Calculated properties

According to DFT (LDA), Te substituting for S in AgBiS (space group Pnma) (1 in 8) has a calculated energy separation between the highest filled and lowest empty states of 0.000 eV.

According to DFT-r2SCAN, an atomically thin sheet of ZrTiSe<sub>4</sub> (space group P2/m, #10) (3-layer) (remark: doubtful) has a density of states within about 0.2 eV of the Fermi energy of 0.107 states/eV per atom.

According to PET-OMat-S (machine-learned potential), Ta2Cr3NbC6 (space group Pmmm) has an E<sub>form</sub> of -0.1 eV/atom.

According to DFT-PBEsol, a Va<sub>O</sub><sup>×</sup> center (site 2 of 3) in TaNb<sub>3</sub>O<sub>8</sub> (space group Cmmm, #65) (24-site supercell) has a mean outward relaxation of the nearest neighbours around the defect of -0.046 Å and a largest displacement magnitude among host-lattice atoms of 0.291 Å.